W4Ti3 [R-3m] / HSE06 (remark: doubtful: it includes the strain energy of another functional's geometry) / enthalpy of formation 0.02 eV atom⁻¹
V5TaC4 [C2/m] / HSE06 (remark: doubtful: it includes the strain energy of another functional's geometry) / enthalpy of formation -0.58 eV atom⁻¹
Ag2NaAsO4 [I-42m] / OFR2 (remark: doubtful: it includes the strain energy of another functional's geometry) / enthalpy of formation -0.96 eV atom⁻¹
NiCo2W [I4/mmm] / HSE06 (remark: doubtful: it includes the strain energy of another functional's geometry) / enthalpy of formation 0.42 eV atom⁻¹
Sr2MgGa2As4 [C2/m] / r2SCAN / enthalpy of formation -0.85 eV atom⁻¹
Sr5BaS2Te2Se2 [Pm] / r2SCAN / enthalpy of formation -2.25 eV atom⁻¹
Mo2WTa2S10 [Cm] / rVV10 / enthalpy of formation -1.03 eV atom⁻¹
Mg2SrBa2As4 [C2/m] / PBEsol+D3(BJ) (remark: doubtful: it includes the strain energy of another functional's geometry) / enthalpy of formation -1.00 eV atom⁻¹
ZrHf2Ba2O8 [C2/m] / MACE-MPA-0 (machine-learned potential) / enthalpy of formation -3.47 eV atom⁻¹
Sb2Te2Se [Cm] / PET-OMat-S+D3(BJ) (machine-learned potential) / enthalpy of formation -0.17 eV atom⁻¹
TaVCSe2 [P3m1], ultrathin sheet, 1 layer / MS-PBEl (remark: doubtful: it includes the strain energy of another functional's geometry) / enthalpy of formation -0.70 eV atom⁻¹
LiBaBi [P63/mmc] / vdW-DF-cx / enthalpy of formation -0.95 eV atom⁻¹
TiPd [P4/mmm] / r2SCAN / enthalpy of formation -0.53 eV atom⁻¹
HfTe [P-6m2] / TM (remark: doubtful: it includes the strain energy of another functional's geometry) / enthalpy of formation -0.78 eV atom⁻¹
TiHfFeLiO6 [R3] / WC (remark: doubtful: it includes the strain energy of another functional's geometry) / enthalpy of formation -2.56 eV atom⁻¹
PtIrYSi2 [P4/nmm] / PBEsol / enthalpy of formation -1.16 eV atom⁻¹